Calculated properties

At the DFT-HSE06 level, a Zr_Hf center in HfPd6Al (P4/mmm, #123) (1 in 4) shows a substitution energy of 0.11 eV.
At the DFT-r2SCAN level, Y6Cu4AgAu (I4/mmm, #139) shows a bulk modulus of 77 GPa.
According to DFT (LDA), SnGeSeTe(010) (Cc, #9) (8.4 Å film) has a theoretical band gap of 0.58 eV.
At the DFT-PBEsol level, MgZnSe2 (Pna21, #33) shows a mean electron effective mass of 0.15 electron masses.
According to vdW-DF3-opt1, a Sb_Sn center in SnGe3Te4 (R3m, #160) (1 in 4) has a theoretical gap between filled and empty levels of 0.000 eV.
According to DFT-r2SCAN, ZrNiSi(100) (Imm2, #44) (3.9 Å film) has a work function of 4.32 eV.
At the DFT-HSE06 level, a Cu_S⁰ center (next to 3 Cr and 1 Cu) in CuZnCr4S8 (F222, #22) (28-atom cell, from the pure elements) (remark: doubtful: it includes the strain energy of another functional's geometry) shows a formation energy of 2.35 eV.
According to DFT-PBEsol, a Hf_Ti center in Ti2IrRhNi2Al2 (P-4m2, #115) (1 in 8) has a substitution energy of 0.08 eV.
According to DFT-PBEsol, La2Ni2O5 (P42/m, #84) has a shear modulus (Hill average) of 62.35 GPa, a Young's modulus (Hill average) of 163.9 GPa, an elastic constant C11 of 224.4 GPa, an elastic constant C12 of 111.0 GPa, an elastic constant C13 of 89.21 GPa and an elastic constant C33 of 302.4 GPa.
According to rVV10, a Ta_Mo center in Nb2Mo2O11 (R-3m, #166) (1 in 4) has a net spin moment of the cell of 1 μB and a largest spin moment on one atom of 0.348 μB.
According to PET-MAD-S 1.6 (machine-learned potential), Ra2TlTaO6 (Fm-3m, #225) has a bulk modulus of 119 GPa.
At the PBEsol+D3(BJ) level, Zn5Hg3Se4Te4 (Cm, #8) (remark: doubtful: it includes the strain energy of another functional's geometry) shows a formation energy of -0.18 eV per atom.
At the DFT-r2SCAN level, MgCd4Se5 (I-4, #82) shows a theoretical band gap of 1.47 eV.
According to DFT-HSE06, the (001) surface of LiUN2 (I41/amd) (8.3 Å film) has an ionization potential of 3.23 eV.
At the DFT-HSE06 level, SrRh2SiGe (Cmme, #67) shows a density of states within about 0.4 eV of the Fermi level of 0.368 states/eV per atom.
At the PET-MAD-S 1.6 (machine-learned potential) level, BaYPd2Ga2 (P-3m1, #164) shows a lowest optical phonon at the zone centre (negative if imaginary) of 55.32 cm⁻¹.
According to DFT-HSE06, a Se_As center (site 2 of 4) in InGa2Al3As6 (R3, #146) (1 in 24) (remark: doubtful: it includes the strain energy of another functional's geometry) has a substitution energy of 0.73 eV.
According to DFT-HSE06, the (010) surface of TaPd2 (Immm) (9.6 Å film) has a work function of 4.42 eV.
At the DFT-r2SCAN level, a Sb_i⁰ center in CaTlSbCl6 (P312, #149) (27-atom cell) shows a largest shift of a host atom of 1.350 Å.
At the DFT-r2SCAN level, Ge substituting for As (site 2 of 3) in La2MnCo3As4 (P-4m2) (1 in 16) (remark: not the ground state) shows a net spin moment of the cell of 21.35 μB.
According to MS0, Ba4PtAg2 (P-1, #2) has a density of states within about 0.4 eV of the Fermi level of 0.604 states/eV per atom.
According to SevenNet-0 (machine-learned potential), a Ti_Cr center (site 2 of 2) in Cu2Cr3TaS8 (P2/m, #10) (1 in 6) (remark: not the ground state) has a substitution energy of -2.09 eV.
At the PET-OMat-S (machine-learned potential) level, a Pb_Mn center in B2 MnPd (Pm-3m, #221) (1 in 16) shows a substitution energy of 0.32 eV.
According to DFT-r2SCAN, Sc2Pt11AuIn2 (I4/mmm, #139) has a density of 17.10 g/cm³, a mean distance to the nearest neighbour of 2.822 Å, a lattice constant a of 5.695 Å, a lattice constant c of 15.95 Å, a mean distance from Pt to its 12 nearest neighbours of 2.838 Å and a mean distance from Au to its 12 nearest neighbours of 2.832 Å.
At the DFT-PBEsol level, ScMnSi (P4/nmm) shows a net magnetic moment of 0.67 μB per atom.
At the DFT-PBEsol level, a Ni_Cu center (7-fold site) in SrCuBi (R3m, #160) (1 in 8) shows a substitution energy of 0.18 eV.
At the HISS level, a Cu_Ni⁰ center in NiCuAl3 (R3m, #160) (35-atom cell) shows a density of states within about 0.4 eV of the Fermi level of 0.251 states/eV per atom.
At the r²SCAN+rVV10 level, Fe3Pt4Ni2(100) (C2/m, #12) (15.7 Å film) (remark: doubtful: it includes the strain energy of another functional's geometry) shows a surface energy of 2.52 J/m².
According to HSE12s, MnRh6Al5(010) (Cmmm, #65) (18.9 Å film) has a work function of 4.75 eV.
At the HSE03 level, In3AlSb4(11-20) (P3m1, #156) (11.3 Å film) shows an ionization potential of 5.00 eV.
At the SCAN+rVV10 level, LaCN2F(110) (P21/m, #11) (12.6 Å film) (remark: doubtful: it includes the strain energy of another functional's geometry) shows a surface energy of 0.71 J/m².
According to DFT-PBEsol, MoRuAl4 (Cmmm, #65) has an elastic Debye temperature of 389.4 K.